Computed values

cubic Pr3InO (Pm-3m); r2SCAN+rVV10; theoretical density 7.37 g/cm³; E_hull (compound itself excluded from the hull) -89 meV per atom; electronic density of states at the Fermi level N(E_F) 0.45 per eV per atom
CaVO2 (R-3m); r2SCAN+U (remark: without scattering by spins); κ_L along a at 300 K (BTE, r2SCAN+U) 33.07 W/(m·K); lattice contribution to the thermal conductivity along b at 300 K (Peierls–Boltzmann equation, r2SCAN with a Hubbard U correction) 33.07 W/(m·K); κ_ph ∥ c (300 K, BTE, r2SCAN with Hubbard U) 26.99 W/(m·K); r2SCAN+U Boltzmann-transport lattice thermal conductivity κ_l along the highest-κ direction at 300 K 33.07 W/(m·K); directionally averaged isotopically pure lattice thermal conductivity κ_lat at 300 K from the Boltzmann transport equation with r²SCAN+U 31.82 W/(m·K)
tetragonal PrFeGe3 (I4mm); r2SCAN; theoretical density 7.29 g/cm³; E_hull (compound itself excluded from the hull) 56 meV per atom; electronic density of states at the Fermi level N(E_F) 0.30 per eV per atom
tetragonal PuPd8 (I4/mmm); Meep, on r2SCAN; dense L/S contrast of the mask 93.6 %; reticle-induced offset in best focus between two pitches 12.4 nm
CaAuGa (Pnma), (210) surface; r2SCAN; vacuum work function 3.30 eV
monoclinic AgZn2F5 (C2/m); r2SCAN; magnetization M 0.00 μ_B/atom
monoclinic NaGe3SbTe5 (Cm), carriers: holes, per-atom: 0.05; r2SCAN; r2SCAN superconducting transition temperature at a doping of 0.05 holes per atom 0.2 K; r2SCAN superconducting transition temperature from anisotropic theory with 0.05 holes per atom 0.2 K; r2SCAN electron-phonon coupling constant λ at a doping of 0.05 holes per atom 0.368; ω_log (r2SCAN, 0.05 holes/atom) 7.4 meV
Y2ZnS4 (Pnma); G0W0 with the Wannier-Mott model (from r2SCAN) (remark: with the binding by the Wannier-Mott model); computed E_g^opt (G0W0+BSE) 3.84 eV; lowest direct excitonic transition energy from G₀W₀ and the Bethe–Salpeter equation 3.84 eV
orthorhombic DyPt2Si (Pnma); r2SCAN (remark: 4f moments left out); magnetization M 0.00 μ_B/atom
CaPbF6 (Fm-3m); r2SCAN; magnetization M 0.00 μ_B/atom
hexagonal YRh2Si (P63/mmc); r2SCAN; transport spin polarization (negative if minority spins dominate) 0.00 %; minimum plasma energy ħω_p over all directions 1.74 eV; plasma frequency maximized over polarization directions 4.80 eV; ρ × λ 25.9 10⁻¹⁶ Ω m²; resistivity times electron mean free path along the axis where the product is smallest 12.2 10⁻¹⁶ Ω m²; ρλ figure of merit along the least favorable axis 59.4 10⁻¹⁶ Ω m²
Zr5O2 (C2/m); r2SCAN; bulk modulus K 149 GPa
tetragonal BaCu6As4 (I4/mmm); r2SCAN; E_form -0.28 eV per atom
tetragonal LuMgPb (I4/mmm); r2SCAN; E_form -0.44 eV per atom
rhombohedral Mg2TeSe (R3m), temperature: 500; r2SCAN+rVV10; r2SCAN Boltzmann-transport lattice thermal conductivity κ_l along the best-conducting direction at 500 K 7.02 W/(m·K); isotopically pure average lattice thermal conductivity at 500 K (r2SCAN, BTE) 6.72 W/(m·K); four-phonon contribution to the total scattering rate of heat-carrying phonons at 500 K (BTE, r2SCAN) 24.3 %; Λ_50 at 500 K (phonon BTE, r2SCAN) 44.1 nm; r2SCAN-BTE κ_l ∥ a at 500 K 7.02 W/(m·K); κ_ph(500 K) parallel to b from the Peierls–Boltzmann equation at the r²SCAN level 7.02 W/(m·K)
cubic LiB6 (lithium hexaboride) (Pm-3m); r2SCAN; theoretical density 1.69 g/cm³; E_hull (compound itself excluded from the hull) 176 meV per atom; electronic density of states at the Fermi level N(E_F) 0.14 per eV per atom